DFT results

O-decorated 52.2° Σ75 (3 -4 0)/(2 -11 10) asymmetric GB of CsCl-structured RuAl, lowest configuration found in the search, areal density 1.5 solute atoms/nm²; RPBE (remark: not checked against measurements); average segregation energy per impurity atom with respect to its preferred site in bulk RuAl (negative = favourable): -1.84 eV